Computed values

When the As_W defect in WO3 (tungsten oxide) (P21/c) is calculated with r2SCAN, the number of unpaired electrons per defect of charge +2 is 1, the number of unpaired electrons per defect of charge +1 is 0.0 and the number of unpaired electrons per defect of charge -1 is 0.0.
We ran PBEsol on HSE06 geometries on a nearest-neighbor O_C–V_Si pair in 3C-SiC (3C polytype, charge +1, spin 3/2, about C3v symmetry, nucleus: C with 3 Si at 1.84 to 1.85 Å, with the most spin, mean of 3 alike) (remark: a state with opposed spins is lower; not HSE06's ground state) and found that its ¹³C Fermi contact term a is 28.2 MHz, its b(¹³C) (where A∥ = a + 2b) is 18.9 MHz and its spin-up minus spin-down electron count in the atom's Voronoi cell is 0.684 electrons.
When O_i in a TiN(001)/a-HfO2/TiN(001) stack with 5.2 extra O atoms/nm² (distance to the outermost electrode plane 1.5 Å, interface 1, sheet density 8.6×10¹³ cm⁻²) is calculated with HSE06 (remark: one site in one model; includes another atom's leaving its site), the number of electrons transferred from the defect to the electrode (Bader) is -1.57 and the Q_Bader(O) is -1.18 e.
When the reaction Ru(acac)2(CO)2* → Ru(acac)(CO)2* + acac* on Ru(0001) precovered with 5.7 NH per nm² (1.59 nm² cell, acac: acetylacetonate) is calculated with r²SCAN+rVV10//rev-vdW-DF2 (remark: the same calculation in rev-vdW-DF2 missed its lab check on clean surfaces' barriers; any barrier to entering the layer is left out; DFT didn't follow the whole path), the apparent activation barrier, referenced to the gas-phase reactant is -2.00 eV.
When In(NMe2)3 adsorbed on hydroxylated wurtzite ZnO(0001), with 5.6 bridging OH per nm² (not dissociated, surface concentration 0.92E14 cm-2) is calculated with rev-vdW-DF2//r²SCAN+rVV10 (remark: not checked against measurements; the slab has an unscreened polarization field; counts from the monomer, though the vapour can be largely dimers; a bond of the surface opens), the energy of adsorption, negative when adsorption is favorable is -3.22 eV.
We ran HSE06 on the V_Al defect in zinc-blende AlAs (F-43m) (most stable geometry for each charge state) (remark: the spin is unsure; not checked against measurements) and found that its relaxation volume in charge state -1 with the Fermi level at the valence band maximum is -7.2 Å³, its relaxation volume ΔV_rel of the -1 charge state, Fermi energy at the conduction band edge is -3.8 Å³, its lower bound over defect orientations of the formation energy change per unit tensile biaxial strain in the (001) plane, charge -1, Fermi level at VBM is 4 meV/%, its upper bound over defect orientations of the formation energy change per unit tensile biaxial strain in the (001) plane, charge -1, Fermi level at VBM is 51 meV/%, its rate of change of the formation energy with uniaxial-stress tensile strain along [110], q = -1, Fermi energy at the valence band edge, lowest value over orientations is -22 meV/% and its formation energy change per unit tensile strain under [110] uniaxial stress, highest value over orientations, q = -1, EF at the valence band maximum is 26 meV/%.
We ran ωB97M-V//ωB97X-D3(BJ) on the gas-phase dissociation SnH2Br⁻ → SnHBr + H⁻ (remark: not checked against measurements) and found that its fragmentation energy at 0 K is 3.44 eV.
When gaseous SnH2(tBu) (name: (tert-butyl)dihydridotin) is calculated with r²SCAN-D4//ωB97X-D3(BJ) (remark: not checked against measurements), the vertical IE is 7.59 eV, the adiabatic ionization energy is 6.93 eV, the VEA is 1.17 eV, the EA_adiab is 1.80 eV and the vertical electron detachment energy of the anion is 2.13 eV.
When Nb2B3 (niobium boride) (Cmcm) (r²SCAN meta-GGA geometry, axes labelled b, a, c from longest to shortest) is calculated with PBEsol, the average carrier speed at the Fermi level is 6.74 ×10⁵ m/s.
We ran PBEsol on perovskite SrTiO3:Mg,La (1 Mg_Ti + 2 La_Sr per 4 f.u.) (minimum-energy configuration among those sampled, fully optimized, P1 symmetry, a ≤ b ≤ c in pseudocubic notation, monodomain, clamped-cell response at 0 K) (remark: the same calculation in r2SCAN+rVV10 missed its lab check; the cell is polar, so this may be a frozen ferroelectric's response; omits the quantum motion that keeps real SrTiO3 non-polar) and found that its smallest principal value of the zero-frequency dielectric tensor is 58.3, its intermediate principal static relative permittivity is 60.9 and its max. principal static k-value is 151.
When the reaction O-H* + TiCl4 → O-TiCl3* + HCl (first ligand exchange) on hydroxylated β-Ga2O3 substrate, (010) face, OH site density 5.8 nm^-2 (terminal) and 5.8 nm^-2 (bridging) (surface supercell of 1.37 nm²) is calculated with ωB97M-V//r²SCAN+rVV10 (remark: not checked against measurements; other bonds change too), the energy of reaction between isolated reactants and isolated products is -1.08 eV, the energy of the adsorbed products relative to the separated reactants, before desorption is -1.51 eV and the energy of desorption of the gaseous product is 0.42 eV.
We ran RPBE+D4 on diffusion of the Co vacancy in bulk CoSi2 (remark: the same calculation in r2SCAN missed its lab check; its dispersion energy is unsure) and found that its migration energy barrier is 2.80 eV.
We ran r²SCAN+rVV10 on SiH2Cl2 adsorbed on amorphous Al2O3 with 7.2 OH per nm² (coverage 0.90 per nm², intact) (remark: not checked against measurements; one small patch, and a learned potential made the glass; the surface is metastable, as it has a lower form; a bond of the surface opens) and found that its energy of adsorption, negative when adsorption is favorable is -1.12 eV.
When one Hf atom on free-standing graphene with a six-atom hole (one ring) whose 6 rim atoms each carry one H is calculated with rev-vdW-DF2 on r²SCAN+rVV10 geometries (remark: the same calculation in r2SCAN+rVV10 missed its lab check), the energy of the transition state for crossing the sheet, with the free atom as zero is -1.41 eV and the energy difference between the penetration transition state and an adatom on the pristine sheet, positive if the transition state is higher is 0.21 eV.
When the surface reaction Ti(CH3CH(CH2)CH3)(CH3)Cl2(ads) → Ti(CH3)Cl2(ads) + CH3CH(CH2)CH3(ads) on Al-terminated Al3Ti(110) is calculated with harmonic transition-state theory on r²SCAN+rVV10//rev-vdW-DF2 (remark: the same calculation in rev-vdW-DF2 missed its lab check on barriers; may include the slab's own magnetism), the log₁₀(k_−1/s⁻¹), reverse step, per site with θ = 1 for each reacting adsorbate, T = 300 °C is 9.8.
When an epitaxial Mo film lattice-matched in plane to bare W-terminated WC(0001) is calculated with r²SCAN+rVV10, the lesser of the two principal misfit strains, relative to the layer's own bcc (110) (positive if stretched) is -7.5 %, the ε_max, principal misfit strain referenced to the film's own bcc (110) (tensile positive) is 13.3 % and the εxx = εyy relative to fcc (111) at equal atomic volume (positive = tension) is 3.8 %.
We ran r²SCAN+rVV10 with HSE06 band edges on the Mg_i defect in 2H-MoSe2 (optimal growth conditions for doping, Mg at -1.81 eV on a chemical-potential scale where the pure element is 0) (remark: a lower state may be missing; not checked against measurements) and found that its defect formation energy at the valence band maximum (q = +2) is 0.63 eV, its defect formation energy at the valence band maximum (q = +1) is 1.75 eV, its defect formation energy at the valence band maximum (q = 0) is 3.06 eV and its formation energy ΔEf with the Fermi level at the center of the bandgap is 2.02 eV.
When a (111) superlattice of perovskite SrTiO3 and LaAlO3 (2 and 2 cation planes in turn, stress-free) is calculated with PBEsol (remark: not checked against measurements), the excess energy over a mechanical mixture of 0.5 perovskite SrTiO3 and 0.5 perovskite LaAlO3 is 25.4 meV per formula unit.
We ran ωB97M-V without VV10//ωB97X-D3(BJ) on gaseous Ta(OEt)5 (name: pentaethoxotantalum) (remark: not checked against measurements) and found that its mean static electronic polarizability volume α′ is 28.7 Å³.
When wurtzite Al0.83Sc0.17N doped with 16.7% In on the cation sites (σ = 0, monodomain, single SQS configuration, Al32Sc8In8N48) is calculated with r²SCAN+rVV10 (remark: not checked against measurements), the e33 is 1.71 C/m2, the e31 is -0.65 C/m2, the e15 is -0.34 C/m2 and the effective thin-film piezoelectric coefficient e31,f is -1.37 C/m2.
When rutile-phase TiO2 containing 2 Y in place of Ti and 1 vacant O site per 8 formula units ((110) layer lattice-matched by strain to RuO2, lowest in energy of the arrangements tried, Cm space group, parent rutile cell axes with a ≤ b) is calculated with LDA (remark: not checked against measurements; the rutile cell is partly reconstructed; for one orientation of the dopants; the cell is polar, so this may be a frozen ferroelectric's response; undoped rutile TiO2 comes out much too soft; includes local shifts around the defects), the ionic polarization calculated from formal charges is 1.7 μC/cm2.
We ran optB88-vdW//rev-vdW-DF2 on the reaction CH3CC* → CH2CC* + H* on Si-terminated NbSi2(10-12) (remark: the same calculation in rev-vdW-DF2 missed its lab check) and found that its barrier height from the adsorbed reactant to the transition state is 1.24 eV.
We ran r²SCAN-D4//ωB97X-D3(BJ) on the gas-phase dissociation Mo(NtBu)Me → Mo(NtBu) + CH3 (remark: not checked against measurements; a ground state's spin is unsure) and found that its bond cleavage energy at 0 K is 3.13 eV.
When a nearest-neighbor Zn_In–V_In pair in bixbyite In2O3 (Ia-3) (charge -1, spin 1/2, on the In site with 6 O at a mean 2.18 Å and the In site with 6 O at a mean 2.19 Å, about C1 symmetry, nucleus: Zn with 5 O at 2.04 to 2.17 Å, part of the defect, 2.73 Å from the atom with the most spin) is calculated with DD-PBE0 on HSE06 geometries (remark: the isotropic part lacks core polarization), the a_iso(⁶⁷Zn) is -2.15 MHz and the b(⁶⁷Zn) (hyperfine convention A∥ = a + 2b) is 0.30 MHz.
When gaseous SnMe3(O2CH) (name: (formato)trimethyltin) is calculated with binary-encounter-Bethe (BEB) theory on Hartree-Fock orbitals with an ωB97M-V threshold (remark: not checked against measurements), the electron-impact TICS at 100 eV is 16.3 Å², the electron-impact TICS at 200 eV is 13.1 Å², the electron-impact TICS at 500 eV is 7.75 Å² and the electron-impact TICS at 1000 eV is 4.72 Å².
We ran transition-state theory on r²SCAN-D4//ωB97M-V on the gas-phase reaction BiH2(iPr) → BiH3 + propene (remark: not checked against measurements) and found that its log10 of the first-order rate coefficient at the high-pressure limit, in s⁻¹, at 200 °C is -7.5, its log10 of the first-order rate coefficient at the high-pressure limit, in s⁻¹, at 300 °C is -3.8 and its log10 of the first-order rate coefficient at the high-pressure limit, in s⁻¹, at 400 °C is -1.2.
We ran HISS on an O vacancy near the interface of HfO2/SiO2 on Si(110) (1.0 Å into the amorphous SiO2 from interface 2, the first interface of SiO2 with HfO2, at a site bonded to 2 Hf + 1 Si, Fermi level at the VBM of Si, against O2 molecules) (remark: one site in one model; includes a wider rearrangement of the stack; not checked against measurements) and found that its E^f (q = +2) is 5.40 eV.
We ran ωB97X-D3(BJ) on the reaction WCl5(g) + SiH2Cl2(g) → W(SiHCl2)Cl4(g) + HCl(g) and found that its ΔS‡ (298 K, 1 bar, doublet path, vs. separated reactants) is -164.5 J/(mol K) and its zero-point energy correction to the activation enthalpy from separated reactants (doublet pathway) is -4.8 kJ mol⁻¹.
We ran r²SCAN-D4/SMD//B3LYP-D4 on the aqueous cleavage of the Ti-N bond of Ti(NH2)3-NHTi(NH2)3 (a cluster model of a nitrogen-rich nitride of Ti) by HCl (explicit solvation by 3 extra waters, 1 molar etchant in preassociated form, direct channel, not via an adduct) (remark: this method missed its lab check; the change with temperature is unreliable; the metal has fewer neighbors than in many solids, so may react far more easily than its film; the metal may hold too few waters; ωB97M-V's barriers on metals are below measured ones; forms with a further bridge, which can be much lower, were left out) and found that its log10 k (Eyring, per bond, k in s⁻¹, 80 °C, 1 M preassociated etchant) is 5.0.
When epsilon-ZrH2 (I4/mmm) (r2SCAN structure) is calculated with r²SCAN + Boltzmann transport with a constant relaxation time (remark: this method missed its lab check on Hall coefficients for a constant mean free path), the ordinary low-field Hall coefficient RH for B ∥ a at 295 K (negative for electrons) is -4.52 ×10⁻¹⁰ m³/C, the ordinary weak-field Hall coefficient at 295 K with the field along the c axis (negative for electron-like carriers) is -12.1 ×10⁻¹⁰ m³/C and the ordinary Hall coefficient R0 in the weak-field limit at 295 K, averaged over directions (negative for electron-like carriers) is -7.03 ×10⁻¹⁰ m³/C.
We ran rev-vdW-DF2 on CH3N(C)CH2CN(CH2)CH3* → CH3N(C)CH2CN(CH)CH3* + H* on Ni(111) (remark: not checked against measurements) and found that its reaction energy at infinite separation of the adsorbed species is -0.06 eV.
We ran RPBE on the Σ3 (110) twist grain boundary in fcc Ag (remark: not checked against measurements; a lower structure may exist; the work of separation may be too high; the cut leaves faces that lie above the crystal's plain ones) and found that its work of separation (W_sep) is 1.05 J/m2.